WC predicts that the (0001) surface of beta-Ge3N4 in P63/m (4.7 Å film) (remark: doubtful: it includes the strain energy of another functional's geometry) has a surface energy of 2.21 J/m².
DFT-PBE predicts that the (11-20) surface of Ag2CuIn in P3m1 (7.4 Å film) (remark: doubtful: it includes the strain energy of another functional's geometry) has a surface energy of 0.47 J/m².
DFT-PBE gives the (11-20) surface of CdZnTe2 in P3m1, trigonal (slab thickness = 4.5 Å) a surface energy of 0.14 J/m².
DFT-r2SCAN gives the (001) surface of IrCoGeSi in P21 (4.7 Å film) a surface energy of 1.37 J/m².
PBE+rVV10L predicts that the (110) surface of IrCuAl2 in Cmme, orthorhombic (slab thickness = 4.3 Å) (remark: doubtful: it includes the strain energy of another functional's geometry) has a surface energy of 1.83 J/m².
DFT-PBEsol gives the (100) surface of PbCdSe2 in Pmn21 (4.0 Å film) a surface energy of 0.24 J/m².
CHGNet 0.3.0 (machine-learned potential) predicts that the (010) surface of BaGa2As2 in P2_1/c, monoclinic (slab thickness = 14.8 Å) has a surface energy of 0.30 J/m².
DFT (LDA) predicts that the (110) surface of Ti2AgCu in P4mm, tetragonal (slab thickness = 4.5 Å) (remark: doubtful: it includes the strain energy of another functional's geometry) has a surface energy of 1.98 J/m².
DFT-PBE predicts that the (11-20) surface of CdZnSSe in R3m (4.0 Å film) (remark: doubtful: it includes the strain energy of another functional's geometry) has a surface energy of 0.25 J/m².
DFT-PBEsol gives the (100) surface of Mg5S4Te in I-4m2, tetragonal (slab thickness = 8.3 Å) a surface energy of 0.53 J/m².
DFT-PBEsol predicts that the (11-20) surface of hexagonal InN (slab thickness = 5.3 Å) has a surface energy of 1.50 J/m².
DFT-PBEsol gives the (11-20) surface of Ga2NAs in P3m1, trigonal (slab thickness = 7.1 Å) a surface energy of 0.13 J/m².
non-SCC DFTB+LJ (tight binding) predicts that the (11-20) surface of w-BN (slab thickness = 11.5 Å) has a surface energy of 1.49 J/m².
PET-MAD-S 1.6 (machine-learned potential) predicts that the (001) surface of fcc Rh (slab thickness = 20.9 Å) has a surface energy of 2.61 J/m².
DFT-PBE gives the (110) surface of zinc blende AlP (slab thickness = 17.4 Å) a surface energy of 0.89 J/m².
DFT-PBE predicts that the (001) surface of Sc2AlN3 in C2/m, monoclinic (slab thickness = 17.7 Å) has a surface energy of 1.89 J/m².
DFT-PBEsol predicts that the (11-20) surface of MgCd3S2Te2 in R3m, rhombohedral (slab thickness = 6.5 Å) has a surface energy of 0.33 J/m².
DFT (LDA) predicts that the (001) surface of Pt in Fm-3m, cubic (slab thickness = 9.9 Å) (remark: doubtful: it includes the strain energy of another functional's geometry) has a surface energy of 2.47 J/m². Experiment gives Pt (Fm-3m) a mean surface energy of 2.28 J/m² (at the melting point).
DFT-r2SCAN predicts that the (001) surface of CrSi in P2_13, cubic (slab thickness = 9.1 Å) (remark: doubtful) has a surface energy of 2.32 J/m².
DFT-PBEsol gives the (101) surface of Hf4NiP in P4/mcc, tetragonal (slab thickness = 8.0 Å) a surface energy of 2.08 J/m².
SevenNet-0 (machine-learned potential) predicts that the (11-20) surface of 1T-NiTe2 (slab thickness = 7.7 Å) has a surface energy of 0.45 J/m².
DFT (LDA) predicts that the (10-10) surface of NiAs-type NiSb (slab thickness = 6.8 Å) has a surface energy of 1.17 J/m².
DFT-r2SCAN gives the (010) surface of GaAl2As3 in Imm2 (6.0 Å film) (remark: doubtful: it includes the strain energy of another functional's geometry) a surface energy of 0.92 J/m².
CHGNet 0.3.0 (machine-learned potential) predicts that the (001) surface of MoFe2B4 in Immm (18.7 Å film) has a surface energy of 1.10 J/m².
EAM (force field) gives the (100) surface of PdAg2 in C2/m (16.9 Å film) a surface energy of 1.39 J/m².
DFT-PBE gives the (100) surface of RhPd2 in C2/m, monoclinic (slab thickness = 6.7 Å) a surface energy of 1.75 J/m².
PET-OMat-S (machine-learned potential) predicts that the (010) surface of Co2Si-type Ni2Ge (slab thickness = 7.6 Å) has a surface energy of 1.57 J/m².
DFT-PBEsol gives the (010) surface of Hf4NbC3N2 in Imm2, orthorhombic (slab thickness = 4.5 Å) a surface energy of 1.99 J/m².
RPBE gives the (010) surface of ZrP2 in Pnma, orthorhombic (slab thickness = 3.5 Å) (remark: doubtful: it includes the strain energy of another functional's geometry) a surface energy of 0.89 J/m².
PET-OMat-S (machine-learned potential) predicts that the (11-20) surface of IrCoNiSi6 in P3m1, trigonal (slab thickness = 3.9 Å) has a surface energy of 1.34 J/m².
MACE-MPA-0 (machine-learned potential) predicts that the (111) surface of Fe3Ge in Pm-3m (8.4 Å film) has a surface energy of 1.62 J/m².
DFT-PBE gives the (100) surface of Ti2Co4AgAl in Cmmm, orthorhombic (slab thickness = 12.1 Å) (remark: doubtful: it includes the strain energy of another functional's geometry) a surface energy of 2.24 J/m².